LiSbF$_6$ (lithium hexafluoroantimonate(V)) [R$\bar{3}$, #148], native Li interstitial ($\mathrm{Li_{i}}$)
functional: r2SCAN with HSE06 band edges
remark: further charges may be stable
(0/+1) defect level above the top of the valence band: 6.47 eV
(0/+1) defect level below the bottom of the conduction band: 1.29 eV

Li3NbO4 [P2/c], F on O's site, site 4g at 0.26 0.14 0.02
functional: HSE06
remark: further charges may be stable
(-1/+1) defect level above the top of the valence band: 4.18 eV
(-1/+1) defect level below the bottom of the conduction band: 1.30 eV